Computed values

* film of rhombohedral PdCoO2(01-15) on orthorhombic ThS2(001): r2SCAN+rVV10 (remark: this method failed a lab check: work of separation) work per unit area to separate the interface into two free surfaces 2.02 J m-2
* Pnma TiSi(001) on P42/m PdS(110): r2SCAN+rVV10 shortest nearest-neighbor distance across the interface 2.14 Å, interface dipole potential -1.84 eV
* NaTaO3(120)–Pd(111) interface: r2SCAN+rVV10 metal–substrate distance 1.70 Å
* Fm-3m SrF2(110) on Fd-3m Ca2Nb2O7(110): r2SCAN+rVV10 work per unit area to separate the interface into two free surfaces 0.63 J m-2, shortest nearest-neighbor distance across the interface 2.10 Å, interface dipole potential -1.29 eV
* film of CrB-type NiB(010) on trigonal B2O3(01-11): r2SCAN+rVV10 shortest nearest-neighbor distance across the interface 2.43 Å, interface dipole potential 0.68 eV
* ZrRu2 contact on 4H-SiC(0001): r2SCAN with HSE06 band edges (remark: this method failed its lab check) n-type Schottky barrier height 1.09 eV, p-type Schottky barrier height 2.05 eV
* film of Heusler Co2FeSi(111) on hexagonal MoTe2(0001): r2SCAN+rVV10 with HSE06 band edges (remark: this method failed a lab check: a barrier's change between two metals on one substrate) n-type Schottky barrier height 0.40 eV, p-type Schottky barrier height 0.81 eV
* Pt3Ga contact on ZnO(0001): r2SCAN interfacial energy σ 0.90 J m-2
* film of hexagonal WC(10-10) on trigonal La2O2Se(01-11): r2SCAN+rVV10 with HSE06 band edges (remark: this method failed a lab check: a barrier's change between two metals on one substrate) n-type Schottky barrier height 1.73 eV, p-type Schottky barrier height 1.53 eV
* film of kagome CoSn(0001) on chalcopyrite-type CuPN2(100): r2SCAN+rVV10 with HSE06 band edges (remark: this method failed a lab check: a barrier's change between two metals on one substrate) n-type Schottky barrier height 2.18 eV, p-type Schottky barrier height 1.10 eV
* film of tetragonal TiH2(101) on tetragonal BaAu2O4(100): r2SCAN+rVV10 with HSE06 band edges (remark: this method failed a lab check: a barrier's change between two metals on one substrate) n-type Schottky barrier height 1.10 eV, p-type Schottky barrier height 1.91 eV
* PdH on 3C-SiC(110): r2SCAN with HSE06 band edges (remark: this method failed its lab check) n-type Schottky barrier height 0.47 eV, p-type Schottky barrier height 1.75 eV
* NiGe on F-terminated diamond(001): r2SCAN with HSE06 band edges (remark: this method failed its lab check) n-type Schottky barrier height 1.67 eV, p-type Schottky barrier height 3.63 eV
* film of tetragonal HfO2(100) on c-BN(110): r2SCAN+rVV10 work per unit area to separate the interface into two free surfaces 2.60 J m-2, shortest nearest-neighbor distance across the interface 1.53 Å, interface dipole potential -2.55 eV
* tetragonal InGaP2(100) [zincblende (110)]/tetragonal ZnSnP2(110) junction: HSE06 (remark: not checked against measurements) valence band offset ΔE_v (positive if lower in the substrate) -0.05 eV, conduction band offset ΔE_c (positive if lower in the substrate) 0.03 eV
* film of bcc W(111) on rhombohedral SnSb2Te4(0001): r2SCAN+rVV10 with HSE06 band edges (remark: this method failed a lab check: a barrier's change between two metals on one substrate) n-type Schottky barrier height -0.34 eV, p-type Schottky barrier height 0.56 eV
* hexagonal InN(10-10)/hexagonal AlN(10-10) junction: r2SCAN+rVV10 with HSE06 band edges (remark: this method missed its lab check) valence band offset ΔE_v (positive if lower in the substrate) 1.24 eV, conduction band offset ΔE_c (positive if lower in the substrate) -3.72 eV [observed: the interface of AlN with InN: valence band offset 1.81 eV (in size, XPS); the interface of InN with AlN: conduction band offset 4 eV (in size, (0001) face, InN on AlN(0001), photoemission)]
* amorphous P0.6Zr0.4O2.3 on 4H-SiC: dielectric-dependent PBE0 (remark: a learned potential made the glass) calculated dielectric film band gap (E_g) 7.579 eV
* ScAs contact on N-terminated diamond(110): r2SCAN interfacial energy σ 3.92 J m-2
* amorphous Ba0.6Ti0.4O1.4 on GaN: r2SCAN (remark: a learned potential made the glass) density ρ of the insulating film 4.466 g/cc, high-frequency dielectric constant of the insulator 3.382
* film of wurtzite-derived Zn2PN3(100) on tetragonal Ca3BN3(110): r2SCAN+rVV10 work per unit area to separate the interface into two free surfaces 1.61 J m-2, shortest nearest-neighbor distance across the interface 2.04 Å, interface dipole potential 1.99 eV
* Hf2Si contact on Si(111), with segregated Se: r2SCAN interfacial energy σ 0.83 J m-2
* Ti2Pd3 contact on GaN(10-10): r2SCAN interfacial energy σ 0.64 J m-2
* film of tetragonal Ti5Si4(001) on MoSi2-type OsAl2(001): r2SCAN+rVV10 (remark: this method failed a lab check: work of separation) work per unit area to separate the interface into two free surfaces 2.97 J m-2